Simulation summary

formula & symmetry & case & theory & remark & result \\
\hline
CaRhNiSi$_{2}$ (calcium rhodium nickel silicide) & I$\bar{4}$m2 & uniaxially strained by +2.4% along [110] & r²SCAN & - & density of states within about 0.2 eV of the Fermi energy 0.559 states/eV per atom; strain energy 3.787 meV per atom; applied uniaxial stress (σ > 0 for tension) 2.872 GPa \\
In3GaAl2N6 & P3m1 & +2.4% biaxial strain in the (0001) plane & r²SCAN & without LO-TO splitting & highest optical phonon frequency at Γ 787 cm^-1 \\
Mg$_{2}$PtPd intermetallic & Cmmm & - & r²SCAN+SOC & - & atomic volume 15.5 Å³ per atom \\
ScAgHfS$_{4}$ (scandium silver hafnium sulfide) & Imma & - & r²SCAN+rVV10 & - & CBM effective mass 0.33 m0 \\
B$_{4}$PAs$_{2}$Sb & Pmm2 & - & PET-MAD-S 1.6 (machine-learned potential) & - & Debye temperature (elastic) 646.4 K \\
WTaNbMo$_{3}$ intermetallic & Cmm2 & - & GGA-PBEsol & - & atomic volume 16.0 Å³ per atom \\
Al$_{3}$PSb$_{2}$ & I$\bar{4}$m2 & - & r²SCAN & - & atomic volume 26.2 Å³ per atom \\
BaCuZnGa intermetallic & R3m & - & r²SCAN+SOC & - & computed energy band gap 0.00 eV \\
Mn$_{2}$AlSi (manganese aluminum silicide) & P4/mmm & - & GGA-PBEsol & - & C$_{12}$ 157.8 GPa; C$_{13}$ 178.2 GPa; C$_{33}$ 238.7 GPa; C$_{44}$ 120.0 GPa; highest spin magnetic moment among all atomic sites 1.255 μ_B; Poisson's ratio (Voigt–Reuss–Hill average) 0.324 \\
MgAs$_{2}$ (magnesium arsenide) & I4$_{1}$22 & - & SCAN & - & formation energy from the elements -0.41 eV atom⁻¹ \\
InTlAl$_{3}$Sb$_{5}$ (indium thallium aluminum antimonide) & Imm2 & - & PET-OMat-S (machine-learned potential) & - & softest optical mode frequency at q = 0 (negative if unstable) 29.95 cm^-1 \\
ordered SnS$_{1.5}$Se$_{0.5}$ & Ima2 & - & GGA-PBEsol & without LO-TO splitting & highest optical phonon frequency at Γ 307 cm^-1 \\